Q: What does r2SCAN+rVV10 give for FeP3N6 (Pna21)?
A: The ΔEf is -0.43 eV/atom.

Task: estimate the DFT (r2SCAN) result for CrIr2Ag (P4/mmm, #123).
Answer: ΔEf -0.14 eV/atom

Task: estimate the r2SCAN+rVV10 result for ZrSe4 (P4/mcc, #124).
Answer: ΔEf -0.91 eV/atom

Q: What does DFT (r2SCAN) give for Ni3Si (Pm-3m) (no spin)?
A: The ΔEf is -0.44 eV/atom.
Experimentally, Ni3Si (Pm-3m) has a formation enthalpy of -0.385 eV/atom (298 K).

Q: What does r2SCAN+rVV10 give for Al2Sn2O5 (Ccc2)?
A: The ΔEf is -2.39 eV/atom.

Q: What does r2SCAN+rVV10 give for PCl5 (P4/nmm, #129)?
A: The ΔEf is -0.79 eV/atom.
When PCl5 (P4/n) is measured, the formation enthalpy is -106 kcal/mol (relative to white phosphorus).

Q: What does hybrid DFT (HSE06) give for Ni3CoO4 (R-3m, #166)?
A: The ΔEf is -1.47 eV/atom.

Task: estimate the r2SCANh result for CaHf(BH4)6 (Fm-3).
Answer: ΔEf -0.27 eV/atom

Task: estimate the r2SCAN+rVV10 result for Ni2GaAs (Pmn21, #31).
Answer: ΔEf -0.34 eV/atom

Q: What does DFT (r2SCAN) give for MnBe3 (I4/mmm, #139)?
A: The ΔEf is -0.08 eV/atom.

Task: estimate the DFT (r2SCAN) result for Hf2Ti2Mn6BeSi (P-3m1).
Answer: ΔEf -0.25 eV/atom

Task: estimate the DFT (r2SCAN) result for Ba2CuTe3 (Cmcm, #63) (spin polarisation off).
Answer: ΔEf -1.40 eV/atom

Q: What does r2SCAN+rVV10 give for AlSnN (Pmn21, #31)?
A: The ΔEf is -0.94 eV/atom.

Task: estimate the DFT (r2SCAN) result for Sc2Sn (Pnma, #62).
Answer: ΔEf -0.61 eV/atom

Q: What does r2SCAN+U give for Fe21Ga9O40 (C2, #5)?
A: The ΔEf is -1.79 eV/atom.

Q: What does DFT (r2SCAN) give for Al3Sn2F17 (C2/c, #15)?
A: The ΔEf is -3.26 eV/atom.

Q: What does DFT (r2SCAN) give for CaCr6Sn (P21/m, #11)?
A: The ΔEf is -0.12 eV/atom.

Task: estimate the r2SCAN+rVV10 result for WOSe (P21/m).
Answer: ΔEf -1.22 eV/atom

Q: What does DFT (r2SCAN) give for Ta3CoB4 (P21/m, #11)?
A: The ΔEf is -0.65 eV/atom.

Task: estimate the DFT (r2SCAN) result for Cr2Cu5Ga3 (P21/m, #11).
Answer: ΔEf -0.08 eV/atom

Task: estimate the HSE06+D3 result for MgCrC2O6 (C2/m, #12).
Answer: ΔEf -1.87 eV/atom

Q: What does r2SCAN+D4 give for WO2I2 (I4/m, #87)?
A: The ΔEf is -1.29 eV/atom.

Task: estimate the r2SCAN+rVV10 result for Cu3As2 (R-3m, #166).
Answer: ΔEf 0.10 eV/atom

Task: estimate the DFT (r2SCAN) result for NbFe2Rh3 (P4/mmm, #123).
Answer: ΔEf -0.33 eV/atom